Computed values

formula	symmetry	functional	result
PdGa4Al	I4/mcm	r2SCAN	mean Bader basin volume (Pd) 21.5 Å³; mean Bader basin volume (Ga) 17.5 Å³; mean Bader basin volume (Al) 9.7 Å³
YCu<sub>2</sub>Zn	Pnma	r2SCAN	mean Bader basin volume (Y) 15.4 Å³; mean Bader basin volume (Cu) 16.7 Å³; mean Bader basin volume (Zn) 17.6 Å³
SiTe	C2	r2SCAN+rVV10	mean Bader basin volume (Si) 17.8 Å³; mean Bader basin volume (Te) 43.9 Å³
CaY<sub>2</sub>F<sub>8</sub>	C2/m	r2SCAN	mean Bader basin volume (Ca) 12.4 Å³; mean Bader basin volume (Y) 11.5 Å³; mean Bader basin volume (F) 12.9 Å³
Zr<sub>2</sub>GaP	P2<sub>1</sub>/m	r2SCAN	mean Bader basin volume (Zr) 15.3 Å³; mean Bader basin volume (Ga) 19.4 Å³; mean Bader basin volume (P) 21.1 Å³
CdGe(PO<sub>4</sub>)<sub>2</sub>	C2/m	r2SCAN	mean Bader basin volume (Cd) 14.7 Å³; mean Bader basin volume (Ge) 5.8 Å³; mean Bader basin volume (P) 2.8 Å³; mean Bader basin volume (O) 13.8 Å³
Y<sub>2</sub>ScS<sub>3</sub>	P-3m1	r2SCAN	mean Bader basin volume (Y) 15.1 Å³; mean Bader basin volume (Sc) 11.1 Å³; mean Bader basin volume (S) 26.1 Å³
La<sub>2</sub>NiGa<sub>3</sub>	Cm	r2SCAN	mean Bader basin volume (La) 23.0 Å³; mean Bader basin volume (Ni) 18.6 Å³; mean Bader basin volume (Ga) 21.4 Å³
La<sub>4</sub>Au<sub>2</sub>O	Cmce	r2SCAN	mean Bader basin volume (La) 24.9 Å³; mean Bader basin volume (Au) 38.8 Å³; mean Bader basin volume (O) 13.4 Å³
SmCuSn	P6<sub>3</sub>mc	r2SCAN	mean Bader basin volume (Sm) 19.5 Å³; mean Bader basin volume (Cu) 18.6 Å³; mean Bader basin volume (Sn) 29.1 Å³
TiFePt<sub>3</sub>	C2/c	r2SCAN	mean Bader basin volume (Ti) 8.9 Å³; mean Bader basin volume (Fe) 10.6 Å³; mean Bader basin volume (Pt) 18.1 Å³
HgCN<sub>2</sub>	P2<sub>1</sub>/c	r2SCAN+rVV10	mean Bader basin volume (Hg) 20.7 Å³; mean Bader basin volume (C) 7.4 Å³; mean Bader basin volume (N) 16.0 Å³